Formula  Space group  experiment  Functional  Result
Ag5CuO8  P-1  -  r2SCAN+U  ρ_calc 6.92 g/cm3; E_compound − E_competing phases 33 meV/atom; density of states at the Fermi energy 0.38 per eV per atom
La8Pt3Te5  R-3m  -  r2SCAN  ρ_calc 7.50 g/cm3; E_compound − E_competing phases 49 meV/atom; atomisation energy per atom 5.32 eV per atom; density of states at the Fermi energy 0.83 per eV per atom
Ga3GeSbAs2  Imm2  -  r2SCAN  ρ_calc 5.37 g/cm3; E_compound − E_competing phases 47 meV/atom; atomisation energy per atom 3.23 eV per atom
praseodymium borate  P21/m  -  HSE06  ρ_calc 5.30 g/cm3; E_compound − E_competing phases 18 meV/atom
FeNi3B2  Fmm2  -  revTPSS  ρ_calc 8.21 g/cm3; density of states at the Fermi energy 0.44 per eV per atom
LiBr  P63/mmc  LiBr (Fm-3m): density = 3464 kg/m³ (298 K), cohesive energy = 3.25 eV per atom (from formation heats)  r2SCAN  ρ_calc 3.51 g/cm3; E_compound − E_competing phases 17 meV/atom; atomisation energy per atom 3.18 eV per atom
Ca6MgPd2  Immm  -  r2SCAN  ρ_calc 2.88 g/cm3; E_compound − E_competing phases 19 meV/atom; atomisation energy per atom 2.88 eV per atom; density of states at the Fermi energy 0.67 per eV per atom
Hf3TiN4  Pm-3m  -  r2SCAN  ρ_calc 11.89 g/cm3; E_compound − E_competing phases 42 meV/atom; atomisation energy per atom 7.25 eV per atom; density of states at the Fermi energy 0.35 per eV per atom
Ca2Ta2O6F  Fd-3m  -  r2SCAN  ρ_calc 6.71 g/cm3; E_compound − E_competing phases 77 meV/atom; atomisation energy per atom 6.76 eV per atom; density of states at the Fermi energy 0.14 per eV per atom
Mo3FeNi2C  Fd-3m  -  r2SCAN  ρ_calc 9.25 g/cm3; E_compound − E_competing phases 54 meV/atom; atomisation energy per atom 5.55 eV per atom; density of states at the Fermi energy 0.84 per eV per atom
Cd2TeI2  R-3m  -  r2SCAN+D4  ρ_calc 6.11 g/cm3; E_compound − E_competing phases 59 meV/atom
Ti4NbN4  I4/m  -  r2SCAN  ρ_calc 5.89 g/cm3; atomisation energy per atom 6.63 eV per atom; density of states at the Fermi energy 0.433 per eV per atom
CaV4O11  C2/m  -  r2SCAN  ρ_calc 3.38 g/cm3; E_compound − E_competing phases 31 meV/atom; atomisation energy per atom 5.89 eV per atom
Ga3AlTeSe3  P1  -  r2SCAN+D4  ρ_calc 4.66 g/cm3; E_compound − E_competing phases 35 meV/atom
LaCo2Ga  Pmma  -  r2SCAN  ρ_calc 7.40 g/cm3; E_compound − E_competing phases 55 meV/atom; atomisation energy per atom 4.35 eV per atom; density of states at the Fermi energy 0.82 per eV per atom
CaIn4Se7  C2  -  r2SCAN  ρ_calc 4.67 g/cm3; E_compound − E_competing phases 56 meV/atom; atomisation energy per atom 3.36 eV per atom
PaOsSb3  Pbcm  -  r2SCAN  ρ_calc 11.06 g/cm3; E_compound − E_competing phases 56 meV/atom; atomisation energy per atom 4.77 eV per atom; density of states at the Fermi energy 0.46 per eV per atom
CaCo2  Fd-3m  -  r2SCAN  ρ_calc 5.60 g/cm3; E_compound − E_competing phases 179 meV/atom; atomisation energy per atom 3.65 eV per atom; density of states at the Fermi energy 0.68 per eV per atom
CdIn3AsSe4  P1  -  r2SCAN+rVV10  ρ_calc 5.48 g/cm3; E_compound − E_competing phases 8 meV/atom; atomisation energy per atom 3.20 eV per atom
magnesium germanium nitride  Pca21  MgGeN2 (Pna21): density = 4.41 g/cm³ (X-ray density, X-ray powder diffraction)  r2SCAN  ρ_calc 4.42 g/cm3; E_compound − E_competing phases 15 meV/atom; atomisation energy per atom 4.51 eV per atom
4H-SiC  P63mc  density = 3.2 g/cm³ (4H); SiC (phase not stated): cohesive energy = 1250 kJ/mol  r2SCAN  ρ_calc 3.22 g/cm3; E_compound − E_competing phases -299 meV/atom; atomisation energy per atom 6.44 eV per atom
ZnIn2SnP4  I-42m  -  r2SCAN  ρ_calc 4.62 g/cm3; E_compound − E_competing phases 7 meV/atom; atomisation energy per atom 3.20 eV per atom
Tl2Ti2O7  P43212  -  r2SCAN  ρ_calc 7.76 g/cm3; E_compound − E_competing phases 57 meV/atom; atomisation energy per atom 5.16 eV per atom
Fe3CoNi4  I4/mmm  -  r2SCAN  ρ_calc 8.71 g/cm3; E_compound − E_competing phases 40 meV/atom; atomisation energy per atom 4.76 eV per atom; density of states at the Fermi energy 0.44 per eV per atom
β-LiPb  Pm-3m  -  r2SCAN  ρ_calc 8.01 g/cm3; E_compound − E_competing phases -27 meV/atom; atomisation energy per atom 2.52 eV per atom; density of states at the Fermi energy 0.32 per eV per atom
Li3In7  P63mc  -  r2SCAN  ρ_calc 5.93 g/cm3; E_compound − E_competing phases 95 meV/atom; atomisation energy per atom 2.30 eV per atom; density of states at the Fermi energy 0.40 per eV per atom
ordered CdSe0.75S0.25  I-42m  -  r2SCAN  ρ_calc 5.34 g/cm3; E_compound − E_competing phases 4 meV/atom; atomisation energy per atom 2.62 eV per atom
orthorhombic MnCoGe  -  -  r2SCAN  ρ_calc 7.96 g/cm3; E_compound − E_competing phases 21 meV/atom; atomisation energy per atom 4.17 eV per atom; density of states at the Fermi energy 0.16 per eV per atom
LiCuPo  F-43m  -  r2SCAN  ρ_calc 7.44 g/cm3; E_compound − E_competing phases 77 meV/atom; atomisation energy per atom 2.98 eV per atom
KSnSb  P63mc  -  r2SCAN+rVV10  ρ_calc 4.31 g/cm3; E_compound − E_competing phases -38 meV/atom; atomisation energy per atom 2.82 eV per atom
NaZnAsS4  I-4  -  r2SCAN+rVV10  ρ_calc 2.85 g/cm3; E_compound − E_competing phases 90 meV/atom; atomisation energy per atom 3.20 eV per atom
TeSe2  P-3m1  -  vdW-DF-cx  ρ_calc 6.02 g/cm3; E_compound − E_competing phases -16 meV/atom; density of states at the Fermi energy 0.01 per eV per atom